Relaxed structures from a DFT study of the C vacancy at the C core of the 90° Shockley partial in SiC (F-43m)

They can include metastable forms and reference structures, such as a clean host or a free molecule. Learned potentials proposed many of the starting structures, and made any amorphous part.

The defect in the dipole's cell (C287Si288, charge +1, net moment 1 μB), relaxed in r2SCAN:
575
Lattice="15.0888 -15.1411 0.0158 16.9147 15.1411 -0.0209 0 0 12.3218" pbc="T T T"
C 15.71 -12.926 0.026
Si 17.457 -12.283 0.021
C 12.054 -10.415 0.026
C 17.395 -10.398 0.011
Si 13.835 -9.778 0.019
C 8.445 -7.89 0.026
C 13.823 -7.882 0.011
Si 15.607 -7.254 0.006
Si 10.241 -7.246 0.012
Si 6.601 -4.704 0.018
Si 12.091 -4.717 0.003
C 27.806 -2.873 0.041
C 6.527 -2.808 0.013
Si 2.873 -2.201 0.022
Si 24.422 -2.229 0.001
C 2.621 -0.31 0.04
C 29.296 -0.328 0.031
Si 0.805 0.324 0.022
Si 6.048 0.367 0.028
C 27.263 2.171 0.039
Si 29.041 2.829 0.019
C 18.155 4.733 -0.006
C 23.56 4.656 0.034
C 12.864 4.772 -0.005
Si 19.954 5.348 0.001
Si 25.356 5.319 0.019
Si 14.629 5.386 -0.006
C 19.968 7.248 0.003
C 14.632 7.264 0
Si 11.097 7.872 0.005
Si 16.399 7.892 -0.002
Si 21.758 7.877 0.011
C 11.065 9.741 0.024
C 16.359 9.78 0.001
C 21.732 9.783 0.004
Si 12.808 10.388 0.014
Si 18.124 10.409 0
C 18.028 12.299 -0.001
Si 14.442 12.925 0.012
Si 27.452 0.278 0.055
Si 10.927 0.507 0.118
Si 23.558 2.72 0.065
Si 8.801 0.513 1.181
C 20.033 -10.366 1.53
C 16.493 -7.882 1.545
C 21.776 -7.878 1.527
Si 23.545 -7.279 1.533
Si 18.262 -7.249 1.538
C 18.295 -5.368 1.533
C 23.531 -5.427 1.531
C 12.969 -5.348 1.548
Si 20.071 -4.754 1.528
Si 9.367 -4.668 1.515
Si 14.775 -4.727 1.542
C 20.166 -2.87 1.518
C 14.884 -2.833 1.54
C 9.408 -2.734 1.456
Si 21.953 -2.284 1.52
Si 11.334 -2.156 1.524
Si 16.706 -2.202 1.526
C 22.361 -0.414 1.45
C 16.955 -0.316 1.512
Si 13.501 0.339 1.547
Si 18.795 0.309 1.479
C 3.262 2.229 1.543
C 13.646 2.227 1.531
C 18.971 2.198 1.515
C 8.45 2.321 1.467
Si 20.809 2.794 1.52
Si 4.982 2.908 1.519
Si 15.429 2.857 1.529
Si 10.203 2.956 1.522
C 15.494 4.742 1.532
C 20.853 4.7 1.537
C 10.219 4.801 1.529
Si 6.697 5.408 1.503
Si 11.988 5.395 1.533
Si 17.277 5.371 1.533
C 11.983 7.26 1.54
C 17.289 7.262 1.538
Si 13.744 7.888 1.539
Si 19.071 7.888 1.541
C 13.705 9.765 1.544
C 19.04 9.786 1.542
Si 15.456 10.404 1.541
Si 20.82 10.424 1.542
C 15.362 12.29 1.54
Si 17.103 12.932 1.538
C 16.89 14.824 1.537
C 13.056 -12.927 1.574
Si 14.816 -12.292 1.568
C 14.741 -10.402 1.559
Si 11.14 -9.797 1.568
Si 16.507 -9.768 1.552
C 11.134 -7.882 1.556
Si 12.933 -7.25 1.553
Si 7.547 -7.24 1.567
C 7.551 -5.303 1.554
Si 25.259 -4.765 1.568
C 25.19 -2.861 1.613
C 3.825 -2.817 1.565
Si 5.609 -2.153 1.575
Si 26.909 -2.223 1.589
C 26.566 -0.375 1.6
C 5.337 -0.262 1.618
C 11.739 -0.294 1.582
Si 3.474 0.345 1.573
Si 30.169 0.32 1.55
C 24.456 2.066 1.631
Si 26.306 2.745 1.583
C 26.257 4.675 1.559
Si 22.663 5.311 1.568
C 22.672 7.24 1.553
Si 24.26 0.165 1.91
C 9.091 -0.276 2.912
Si 8.596 -2.113 3.029
C 19.608 -0.337 3.021
Si 21.441 0.256 2.967
Si 7.58 2.955 3.016
C 7.581 4.805 3.038
C 15.718 -12.924 3.107
Si 17.464 -12.283 3.102
C 12.063 -10.408 3.106
C 17.397 -10.401 3.091
Si 13.842 -9.774 3.099
Si 19.15 -9.757 3.081
C 8.445 -7.886 3.106
C 13.829 -7.88 3.091
C 19.133 -7.887 3.078
Si 15.611 -7.251 3.085
Si 20.896 -7.271 3.071
Si 10.239 -7.232 3.093
C 15.65 -5.361 3.079
C 20.905 -5.415 3.07
C 10.258 -5.301 3.077
Si 22.669 -4.843 3.075
Si 12.082 -4.704 3.087
Si 17.437 -4.732 3.073
Si 6.652 -4.647 3.1
C 22.682 -3.02 3.07
C 27.83 -2.877 3.1
C 12.164 -2.802 3.092
C 17.547 -2.844 3.065
C 6.647 -2.674 3.098
Si 2.866 -2.202 3.099
Si 14.027 -2.189 3.081
Si 19.345 -2.222 3.053
C 2.629 -0.309 3.1
C 14.296 -0.304 3.096
C 29.333 -0.321 3.079
Si 0.822 0.325 3.092
Si 16.115 0.329 3.066
Si 27.491 0.297 3.074
Si 10.868 0.357 3.092
C 21.688 2.145 3.072
C 11.016 2.244 3.055
C 16.288 2.216 3.064
C 27.275 2.191 3.112
C 5.827 2.348 3.071
Si 18.094 2.842 3.057
Si 29.051 2.838 3.094
Si 12.792 2.866 3.067
C 12.845 4.745 3.071
C 18.161 4.736 3.069
C 23.563 4.655 3.122
Si 25.361 5.325 3.1
Si 9.343 5.411 3.063
Si 14.619 5.372 3.072
Si 19.961 5.353 3.075
C 9.335 7.264 3.065
C 14.626 7.254 3.076
C 19.978 7.261 3.079
Si 11.097 7.881 3.073
Si 16.395 7.887 3.077
Si 21.774 7.895 3.087
C 11.069 9.749 3.082
C 16.356 9.775 3.079
C 21.763 9.823 3.082
Si 12.816 10.387 3.082
Si 18.122 10.406 3.08
C 18.024 12.297 3.077
Si 14.46 12.929 3.076
Si 24.354 -2.332 3.249
Si 6 0.502 3.207
Si 23.562 2.717 3.172
C 23.893 -0.521 3.772
Si 8.118 0.517 4.268
C 22.342 -0.499 4.389
Si 14.816 -12.294 4.649
C 14.74 -10.404 4.64
C 20.032 -10.364 4.63
Si 11.156 -9.776 4.645
Si 16.506 -9.77 4.633
C 11.143 -7.869 4.633
C 16.491 -7.884 4.626
C 21.778 -7.879 4.612
Si 18.26 -7.252 4.618
Si 23.546 -7.279 4.624
Si 7.546 -7.238 4.645
Si 12.938 -7.245 4.63
C 18.289 -5.374 4.614
C 23.545 -5.427 4.626
C 7.55 -5.304 4.64
C 12.973 -5.348 4.622
Si 20.063 -4.765 4.608
Si 9.365 -4.668 4.629
Si 14.777 -4.727 4.618
C 20.142 -2.89 4.601
C 3.809 -2.833 4.634
C 14.887 -2.836 4.613
C 9.402 -2.734 4.625
Si 21.914 -2.325 4.589
Si 26.97 -2.259 4.646
Si 5.579 -2.156 4.635
Si 11.297 -2.156 4.648
Si 16.704 -2.202 4.603
C 26.778 -0.369 4.617
C 16.951 -0.316 4.596
Si 13.446 0.347 4.635
Si 18.768 0.315 4.566
Si 30.182 0.317 4.622
C 3.257 2.229 4.632
C 13.636 2.228 4.61
C 18.959 2.204 4.596
C 8.439 2.322 4.552
Si 20.789 2.812 4.598
Si 4.979 2.912 4.626
Si 10.197 2.912 4.591
Si 15.427 2.853 4.604
C 15.492 4.74 4.611
C 20.846 4.713 4.616
C 26.286 4.717 4.641
C 10.215 4.774 4.598
Si 22.656 5.325 4.643
Si 6.699 5.404 4.59
Si 11.982 5.386 4.609
Si 17.277 5.367 4.611
C 22.669 7.248 4.631
C 11.979 7.255 4.613
C 17.288 7.258 4.617
Si 13.743 7.881 4.615
Si 19.07 7.884 4.62
C 13.707 9.755 4.617
C 19.036 9.779 4.619
Si 15.457 10.402 4.619
Si 20.815 10.415 4.621
C 15.366 12.29 4.618
Si 17.11 12.932 4.619
C 16.909 14.826 4.616
C 13.052 -12.931 4.657
Si 25.299 -4.816 4.66
C 25.287 -2.969 4.71
C 5.181 -0.287 4.686
C 11.578 -0.268 4.687
Si 3.42 0.34 4.656
C 24.577 2.135 4.746
Si 26.356 2.816 4.666
Si 25.032 0.257 4.983
C 7.825 -0.287 5.982
Si 21.508 0.262 6.011
C 17.536 -2.844 6.145
Si 19.334 -2.22 6.129
Si 8.322 -2.148 6.103
C 19.631 -0.338 6.075
Si 16.103 0.327 6.133
Si 27.58 0.266 6.148
C 16.281 2.214 6.144
C 21.693 2.158 6.119
C 11.068 2.347 6.147
Si 18.086 2.842 6.138
Si 7.586 2.938 6.104
Si 12.826 2.907 6.149
C 7.579 4.789 6.124
Si 9.344 5.39 6.138
C 9.339 7.241 6.143
C 15.714 -12.926 6.192
Si 17.459 -12.282 6.185
C 12.058 -10.412 6.188
C 17.397 -10.397 6.174
Si 13.838 -9.776 6.181
Si 19.148 -9.742 6.163
C 8.444 -7.883 6.188
C 13.824 -7.881 6.172
C 19.137 -7.87 6.159
Si 15.608 -7.253 6.166
Si 20.905 -7.255 6.152
Si 10.242 -7.242 6.173
C 15.644 -5.362 6.161
C 20.926 -5.383 6.151
C 10.272 -5.327 6.157
Si 22.699 -4.789 6.162
Si 6.601 -4.703 6.179
Si 12.09 -4.716 6.163
Si 17.431 -4.733 6.153
C 22.755 -2.905 6.157
C 27.847 -2.913 6.179
C 6.526 -2.807 6.174
C 12.193 -2.821 6.159
Si 2.875 -2.202 6.185
Si 14.035 -2.196 6.154
C 2.627 -0.311 6.207
C 14.295 -0.31 6.152
C 29.374 -0.336 6.171
Si 0.816 0.324 6.192
Si 6.046 0.366 6.19
C 27.276 2.161 6.202
C 5.875 2.255 6.15
Si 23.55 2.755 6.219
Si 29.049 2.833 6.184
C 18.155 4.733 6.152
C 23.553 4.679 6.19
C 12.863 4.773 6.151
Si 19.954 5.349 6.157
Si 25.355 5.33 6.178
Si 14.629 5.385 6.153
C 19.967 7.249 6.162
C 14.631 7.263 6.157
Si 11.102 7.856 6.162
Si 16.398 7.891 6.158
Si 21.758 7.877 6.17
C 11.081 9.713 6.183
C 16.358 9.778 6.161
C 21.732 9.783 6.164
Si 12.825 10.361 6.162
Si 18.125 10.407 6.162
C 18.03 12.298 6.162
Si 14.472 12.911 6.164
Si 24.525 -2.325 6.298
Si 10.927 0.506 6.28
C 25.066 -0.509 6.766
Si 8.803 0.511 7.34
C 26.579 -0.497 7.53
C 9.408 -2.734 7.617
C 22.148 -0.385 7.599
Si 18.76 0.311 7.636
C 8.45 2.318 7.628
C 13.053 -12.936 7.739
Si 14.813 -12.296 7.732
C 14.738 -10.407 7.721
C 20.031 -10.37 7.692
Si 11.13 -9.807 7.727
Si 16.504 -9.771 7.714
C 11.129 -7.888 7.717
C 16.489 -7.885 7.706
C 21.774 -7.887 7.689
Si 12.928 -7.255 7.713
Si 18.258 -7.252 7.699
Si 23.544 -7.299 7.695
Si 7.545 -7.239 7.729
C 23.539 -5.455 7.696
C 12.964 -5.352 7.708
C 18.287 -5.371 7.693
C 7.55 -5.303 7.716
Si 20.061 -4.756 7.688
Si 9.367 -4.668 7.676
Si 14.77 -4.73 7.702
C 20.139 -2.873 7.674
C 3.824 -2.818 7.729
C 14.876 -2.835 7.699
Si 21.911 -2.276 7.675
Si 26.96 -2.332 7.724
Si 5.608 -2.155 7.737
Si 11.334 -2.156 7.686
Si 16.693 -2.204 7.684
C 11.743 -0.295 7.743
C 16.935 -0.317 7.67
Si 3.473 0.344 7.74
Si 13.504 0.338 7.708
Si 30.167 0.313 7.718
C 3.262 2.227 7.707
C 13.647 2.227 7.691
C 18.961 2.198 7.673
Si 26.266 2.721 7.735
Si 20.795 2.801 7.677
Si 4.981 2.905 7.682
Si 15.43 2.855 7.689
Si 10.203 2.951 7.682
C 15.494 4.742 7.694
C 20.848 4.705 7.698
C 26.243 4.661 7.715
C 10.219 4.796 7.69
Si 22.657 5.317 7.73
Si 6.695 5.401 7.664
Si 11.989 5.387 7.694
Si 17.277 5.369 7.694
C 11.986 7.246 7.702
C 22.669 7.243 7.716
C 17.288 7.26 7.7
Si 13.745 7.879 7.701
Si 19.071 7.887 7.703
C 13.708 9.755 7.709
C 19.038 9.784 7.704
Si 15.458 10.398 7.705
Si 20.819 10.422 7.705
C 15.367 12.284 7.706
Si 17.106 12.929 7.704
C 16.888 14.821 7.709
Si 25.289 -4.851 7.757
C 25.264 -3.016 7.829
C 5.336 -0.264 7.781
C 24.378 2.1 7.809
Si 23.896 0.226 7.973
C 9.092 -0.277 9.072
Si 21.328 0.262 9.136
Si 19.146 -9.762 9.242
C 19.127 -7.893 9.238
Si 15.604 -7.258 9.246
Si 20.89 -7.279 9.23
C 15.641 -5.367 9.24
C 20.894 -5.426 9.226
C 10.256 -5.306 9.238
Si 22.658 -4.86 9.223
Si 12.08 -4.707 9.248
Si 17.426 -4.737 9.232
C 22.658 -3.041 9.202
C 17.526 -2.849 9.224
Si 14.025 -2.192 9.244
Si 19.313 -2.227 9.211
Si 8.596 -2.114 9.191
C 19.539 -0.339 9.193
C 29.252 -0.336 9.22
Si 16.114 0.326 9.234
Si 27.365 0.256 9.195
C 21.651 2.146 9.24
C 11.017 2.242 9.217
C 16.287 2.213 9.228
C 5.827 2.345 9.232
Si 18.092 2.839 9.223
Si 29.024 2.813 9.249
Si 12.793 2.863 9.229
Si 7.58 2.951 9.177
C 12.845 4.742 9.235
C 18.16 4.733 9.233
C 7.58 4.799 9.199
Si 9.342 5.401 9.225
Si 14.619 5.371 9.235
Si 19.96 5.351 9.24
C 9.336 7.249 9.228
C 14.624 7.253 9.243
C 19.977 7.259 9.243
Si 11.104 7.849 9.248
Si 16.394 7.886 9.242
C 16.354 9.774 9.246
C 21.763 9.822 9.244
Si 18.12 10.405 9.244
C 18.021 12.296 9.244
Si 14.454 12.919 9.24
C 15.714 -12.928 9.271
Si 17.461 -12.286 9.265
C 12.046 -10.428 9.265
C 17.393 -10.405 9.253
Si 13.83 -9.786 9.259
C 8.441 -7.894 9.267
C 13.82 -7.89 9.252
Si 10.235 -7.239 9.254
Si 6.652 -4.648 9.262
C 27.836 -2.898 9.276
C 12.163 -2.804 9.254
C 6.647 -2.675 9.26
Si 24.341 -2.374 9.342
Si 2.863 -2.204 9.264
C 2.622 -0.31 9.267
C 14.296 -0.306 9.261
Si 0.811 0.323 9.262
Si 10.87 0.356 9.253
C 27.232 2.151 9.258
Si 23.522 2.727 9.342
C 23.547 4.66 9.295
Si 25.35 5.313 9.261
Si 21.773 7.894 9.252
C 11.084 9.698 9.269
Si 12.818 10.364 9.254
Si 6.002 0.5 9.369
C 23.815 -0.547 9.733
Si 8.119 0.516 10.429
C 22.305 -0.525 10.492
C 20.117 -2.9 10.748
Si 21.882 -2.345 10.715
C 8.44 2.321 10.714
Si 6.697 5.401 10.75
C 13.032 -12.939 10.812
Si 14.803 -12.302 10.807
C 14.732 -10.412 10.8
C 20.03 -10.367 10.79
Si 11.141 -9.795 10.806
Si 16.5 -9.775 10.793
C 11.135 -7.882 10.793
C 16.485 -7.89 10.786
C 21.774 -7.884 10.771
Si 12.932 -7.253 10.791
Si 18.254 -7.258 10.777
Si 23.542 -7.286 10.781
Si 7.545 -7.243 10.807
C 12.969 -5.354 10.784
C 18.28 -5.38 10.772
C 23.534 -5.437 10.777
C 7.55 -5.308 10.801
Si 20.051 -4.774 10.763
Si 25.284 -4.824 10.813
Si 9.364 -4.671 10.79
Si 14.774 -4.731 10.781
C 25.255 -2.975 10.831
C 3.809 -2.834 10.796
C 14.885 -2.839 10.778
C 9.402 -2.736 10.786
Si 26.94 -2.272 10.808
Si 5.579 -2.157 10.797
Si 11.297 -2.158 10.81
Si 16.702 -2.205 10.771
C 26.674 -0.391 10.807
C 5.181 -0.287 10.848
C 11.579 -0.269 10.849
C 16.949 -0.319 10.773
Si 3.42 0.339 10.817
Si 13.447 0.346 10.799
Si 18.765 0.311 10.754
Si 30.111 0.31 10.786
C 3.256 2.228 10.792
C 13.637 2.227 10.773
C 18.955 2.2 10.769
Si 20.783 2.806 10.775
Si 26.32 2.766 10.827
Si 4.979 2.91 10.786
Si 10.197 2.911 10.753
Si 15.427 2.852 10.769
C 15.492 4.739 10.774
C 20.844 4.708 10.786
C 26.267 4.684 10.798
C 10.215 4.772 10.762
Si 22.653 5.322 10.815
Si 11.983 5.381 10.778
Si 17.277 5.366 10.774
C 11.982 7.246 10.789
C 22.667 7.246 10.797
C 17.288 7.257 10.779
Si 13.741 7.881 10.786
Si 19.07 7.883 10.783
C 13.702 9.76 10.796
C 19.036 9.778 10.782
Si 15.453 10.405 10.787
Si 20.815 10.414 10.783
C 15.353 12.295 10.789
Si 17.097 12.933 10.784
C 16.866 14.825 10.777
C 24.533 2.06 10.913
Si 24.857 0.092 11.06
C 7.827 -0.287 12.144
Si 21.598 0.236 12.188
Si 19.146 -9.744 12.323
C 19.134 -7.873 12.318
Si 20.901 -7.258 12.31
C 15.645 -5.362 12.323
C 20.916 -5.39 12.306
C 10.272 -5.33 12.318
Si 22.683 -4.795 12.308
Si 17.433 -4.734 12.315
C 22.71 -2.925 12.282
C 12.194 -2.822 12.321
C 17.545 -2.844 12.31
Si 14.037 -2.197 12.318
Si 19.35 -2.225 12.295
Si 8.322 -2.149 12.264
C 14.296 -0.311 12.318
C 19.682 -0.346 12.252
Si 16.105 0.326 12.304
C 21.708 2.138 12.291
C 16.281 2.214 12.31
C 5.875 2.256 12.311
C 11.067 2.348 12.309
Si 18.086 2.842 12.306
Si 7.587 2.941 12.265
Si 12.826 2.907 12.312
C 7.579 4.792 12.285
Si 9.344 5.396 12.3
C 9.337 7.249 12.305
